Calculated properties

DFT-HSE06 gives LiAgAl2TeSe3 in Cm a mean distance from Se to its 4 nearest neighbours of 2.513 Å and a mean distance from Te to its 4 nearest neighbours of 2.678 Å.

DFT-r2SCAN gives Pb4Cd2SeTe5 in P3m1 a volume of 31.6 Å³ per atom.

PET-MAD-S 1.6 (machine-learned potential) predicts that ZnHgS$_2$ in Pna2$_1$ (+2% biaxial strain in (001), no Poisson relaxation) (remark: without LO-TO splitting) has a highest zone-center phonon of 303 cm⁻¹.

r²SCAN+D3(BJ)-ATM gives Li2RaGeSe4 in I-42m (-0.8% biaxial strain in the (001) plane) a volume of 26.3 Å³ per atom.

DFT-PBEsol predicts that BeKSb in P-6m2 has a lowest optical phonon at the zone centre (negative if imaginary) of 95.22 cm⁻¹.

r²SCAN+D3(BJ) predicts that Al$_2$Mg$_2$S$_3$Te$_2$ in P-3m1 (under 3 GPa) (remark: without LO-TO splitting) has a highest zone-center phonon of 595 cm⁻¹.

DFT-r2SCAN gives lead telluride (PbTe) in P6$_3$/mmc (+0.8% [11-20] uniaxial strain) a lowest optical phonon at the zone centre (negative if imaginary) of -29.00 cm⁻¹.

DFT-PBEsol predicts that PbSr$_6$O$_8$ in Fm-3m has an electron effective mass of 0.39 electron masses.

DFT-r2SCAN gives SnInNb$_6$ in Pm-3 (+1% [001] uniaxial strain) a volume of 18.7 Å³ per atom.

PET-OMAD-S (machine-learned potential) gives MoHfSi in P-62m (remark: without LO-TO splitting) a highest zone-center phonon of 412 cm⁻¹.

DFT-HSE06 gives PtMn$_2$Ge in P4/mmm (-2.4% [100] uniaxial strain) (remark: without LO-TO splitting) a highest zone-center phonon of 243 cm⁻¹.

vdW-DF-cx predicts that Cu$_2$V in Immm (cell parameters taken from VNi$_2$) has a density of states within about 0.2 eV of the Fermi level of 0.806 states/eV per atom and a mean Fermi velocity of 2.644 10⁵ m/s.

DFT-r2SCAN gives Mg$_2$Sr$_3$BaP$_4$ in Cm an electron effective mass of 0.44 electron masses.

DFT (LDA) gives Ni$_3$Pt$_6$NbSc$_2$ in C2/m (remark: doubtful: it includes the strain energy of another functional's geometry) an energy of mixing from ScPt2Ni and NbPt2Ni in the P4/mmm structure of -81.19 meV/atom.

DFT-HSE06 predicts that B1 zirconium nitride (+1.6% biaxial strain in (110), no Poisson relaxation) has a calculated band gap of 0.00 eV. In the lab, unstrained ZrN (NaCl type, Fm-3m) shows a band gap of 0 eV (a metal, no gap).

DFT (LDA) gives CdMn$_3$N in Pm-3m (remark: not the ground state) a lowest optical phonon at the zone centre (negative if imaginary) of 114.0 cm⁻¹.